First-principles data

ζ-Mn₂N in Pbcn
functional: r²SCAN
magnetic moment: 1.7 μB/atom

AuCrSe₄ in P2/m, magnetic ordering: UUD
functional: r²SCAN
magnetic moment: 0.2 μB/atom

CoPt5 in P4/mmm, on the lattice of CoAu5
functional: PBEsol
magnetic moment: 0.6 μB/atom

Cu₃V in Pm3̄m
functional: PBEsol
magnetic moment: 0.7 μB/atom

CoFeTaTi in F4̄3m, -2% biaxial strain parallel to (001)
functional: mBEEF
magnetic moment: 0.5 μB/atom

Ag₂SmGe₂ in I4/mmm
functional: PBEsol+SOC
magnetic moment: 1.1 μB/atom

GaAl₃Mn₃YO₁₂ in R3̄, all spins aligned parallel
functional: HISS
magnetic moment: 0.6 μB/atom

IrNi6Au in P4/mmm
functional: PBEsol
magnetic moment: 0.3 μB/atom

Fe₂PdTe₄ in C2/m, ↑↑↓↓ spin order
functional: AM05
magnetic moment: 0.0 μB/atom

VMnCsF₆ in P312
functional: HSE06
magnetic moment: 0.8 μB/atom

IrSi₄O₁₀ in P4/ncc, at the lattice parameters of CoSi₄O₁₀
functional: rVV10
magnetic moment: 0.2 μB/atom

Cr₅RbS₈ in C2/m, +1.5% biaxial strain parallel to (001)
functional: AM05
magnetic moment: 1.1 μB/atom

O'3-NiNaO₂ in C2/m, -0.75% biaxial strain parallel to (001)
functional: LDA
magnetic moment: 0.2 μB/atom

Co₄MnTe₆ in R3̄
functional: r²SCAN
remark: not the ground state
magnetic moment: 0.7 μB/atom

AlB2-type PuB₂ in P6/mmm, +3% [0001] uniaxial strain, lateral dimensions fixed
functional: HSE06
remark: not the ground state
magnetic moment: 1.6 μB/atom

D019 Fe3Ge in P63/mmc, +2.4% uniaxial strain along [0001]
functional: r²SCAN
magnetic moment: 1.9 μB/atom
lab value: unstrained Fe3Ge (ε (hexagonal), P63/mmc): saturation moment per atom = 1.65 μB

CuCoTi₂ in P4/mmm
functional: LDA
magnetic moment: 0.0 μB/atom

Cu2MnGeSe4 in I-42m
functional: HSE06
magnetic moment: 0.6 μB/atom

NiInCu₂F₈ in Cmmm
functional: rev-vdW-DF2
remark: doubtful: the cells may be in different spin or electronic states, so their differences needn't come from the stated change
magnetic moment: 0.2 μB/atom

brownmillerite Fe₂Sr₂O₅ in Pbcm
functional: r²SCAN
magnetic moment: 1.0 μB/atom

CoCu5Pd3 in Imm2
functional: r²SCAN
magnetic moment: 0.3 μB/atom

CsAuMnTe2 in Cmme, spins 120° spiral
functional: LDA
magnetic moment: 0.0 μB/atom

Fe3CoPdMn in P3m1, at 10 GPa
functional: PBEsol
magnetic moment: 1.8 μB/atom

PtCo₄Nb in F4̄3m, (001) in-plane biaxial strain of +3%, no out-of-plane cell relaxation
functional: PBEsol
magnetic moment: 0.9 μB/atom